Calculated properties

| Formula | Space group | Case | Theory | Remark | Result |
|---|---|---|---|---|---|
| Al(111) + 14.5 O/nm² (adsorbed on the bare surface) | - | periodic surface cell, 0.83 nm² in area | rev-vdW-DF2//r²SCAN+rVV10 | r2SCAN+rVV10 missed its lab check on level shifts | work function 5.09 eV; change in work function from the unmodified surface 0.85 eV |
| pseudomorphic Rh on Mo(110) | - | 1 monolayer | r²SCAN+rVV10 | - | work function 4.41 eV; shortest distance from the first layer to substrate Mo 2.59 Å; Bader charge per atom of the first layer -0.40 e; magnitude of the top layer's Hirshfeld spin moment per atom 0.00 μB; top layer's d-band centre relative to the Fermi level -1.86 eV |
| surface-bound CH2CHCH2 on the (0001) facet of ruthenium | - | slab area 1.02 × 10⁻¹⁴ cm² per cell | rev-vdW-DF2 | - | work function (3.9 per nm²) 3.78 eV; mean Bader charge per adsorbate (3.9 per nm²) -0.42 e; work function (4.9 per nm²) 3.91 eV; mean Bader charge per adsorbate (4.9 per nm²) -0.38 e; work function (5.9 per nm²) 3.87 eV; mean Bader charge per adsorbate (5.9 per nm²) -0.36 e |
| molybdenum | Im-3m, cubic | unsupported (111) film with a thickness of 0.18 nm, made, thickness of 2 atomic planes | RPBE on rescaled r²SCAN geometries | this method missed its lab check on elements' work functions; counted from a Fermi level inside its gap | work function 4.28 eV |
| an adlayer of OH on N/Ti-terminated TiN(100) | - | 1.07 nm² cell | rev-vdW-DF2 | - | work function (7.5 per nm²) 4.86 eV; mean Bader charge per adsorbate (7.5 per nm²) -0.52 e; work function (9.3 per nm²) 4.97 eV; mean Bader charge per adsorbate (9.3 per nm²) -0.51 e; work function (11.2 per nm²) 4.95 eV; mean Bader charge per adsorbate (11.2 per nm²) -0.50 e |
| rearranged form of bare C54-TiSi2(001), after adsorbing 7.7 Cl per nm² | - | periodic surface cell, 1.57 nm² in area | r²SCAN+rVV10 | a rebuilt layer, which a real surface needn't reach | work function 5.55 eV; change in work function from the unmodified surface 1.05 eV |
| pseudomorphic Ag film on Au(110) | - | 1 atomic layer | r²SCAN+rVV10 | - | work function 4.25 eV; shortest distance from the first layer to substrate Au 2.81 Å; Bader charge per atom of the first layer 0.18 e; magnitude of the top layer's Hirshfeld spin moment per atom 0.00 μB; top layer's d-band centre relative to the Fermi level -4.15 eV |
| iridium | Fm-3m, cubic | unsupported (111) film with a thickness of 1.11 nm, made, 5 atomic layers thick, top surface covered by an ordered fluorine overlayer at 7.8 atoms nm⁻² | PBEsol on rescaled r²SCAN geometries | this method missed its lab check on elements' work functions | work function (mean of the top and bottom faces) 6.49 eV |
| an adlayer of atomic Si on Si-terminated TiSi(210) (axes b < c < a) | - | 0.97 nm² cell | rev-vdW-DF2 | - | work function (1.0 per nm²) 4.68 eV; mean Bader charge per adsorbate (1.0 per nm²) -0.27 e; work function (14.4 per nm²) 4.76 eV; mean Bader charge per adsorbate (14.4 per nm²) -0.13 e; work function (15.4 per nm²) 4.65 eV; mean Bader charge per adsorbate (15.4 per nm²) -0.13 e |
| pseudomorphic Re on a WSe2 monolayer | - | 2 ML | r²SCAN+rVV10 | - | work function 4.59 eV; shortest distance from the first layer to substrate Se 2.60 Å; Bader charge per atom of the first layer 0.15 e; magnitude of the top layer's Hirshfeld spin moment per atom 0.00 μB; top layer's d-band centre relative to the Fermi level -1.33 eV |
| pseudomorphic Ag film on Rh(111) | - | 2 ML | r²SCAN+rVV10 | the slab's magnetism may be an artefact | work function 4.78 eV; shortest distance from the first layer to substrate Rh 2.84 Å; Bader charge per atom of the first layer 0.04 e; magnitude of the top layer's Hirshfeld spin moment per atom 0.00 μB; top layer's d-band centre relative to the Fermi level -4.66 eV |
| copper | Fm-3m, cubic | unsupported (111) film with a thickness of 3.1 nm, made, thickness of 15 atomic planes | DFT (r2SCAN) | this method missed its lab check on elements' work functions | work function 4.83 eV |